| compound | space group | system | method | result |
|---|---|---|---|---|
| CsKPtF6 | F-43m | +1% uniaxial strain along [111] | PBEsol | E_strained − E_unstrained 0.001 meV/atom; tension-positive uniaxial stress 0.178 GPa |
| tetragonal Al2NiCo | P4/mmm | under biaxial strain of +2.4% in the (100) plane, other dimensions fixed | PET-OMAD-S (machine-learned potential) | E_strained − E_unstrained 14.40 meV/atom; mean in-plane stress σ∥ (positive = tensile) 7.928 GPa |